We ran DD-PBE0 on HSE06 geometries on Li on Al's site next to Zn on Al's site in wurtzite AlN (P63mc) (charge -1, spin 1, about Cs symmetry, nucleus: Al with 4 N at 1.86 to 1.91 Å, 4.63 Å from the atom with the most spin, mean of 4 alike) and found that its aluminum-27 nuclear quadrupole coupling eQV_zz/h is 4.77 MHz and its local spin population from Voronoi analysis is -0.001 electrons.
When a pair made of a Cl dopant on an O site and an Y dopant on an Al site in alpha-alumina (R3̄c) (charge +2, spin 1/2, about C1 symmetry, nucleus: Al with 6 O at 1.84 to 1.98 Å, 1.87 Å from the atom with the most spin) is calculated with r2SCAN on HSE06 geometries, the aluminum-27 nuclear quadrupole coupling eQV_zz/h is -1.98 MHz and the local spin population from Voronoi analysis is -0.006 electrons.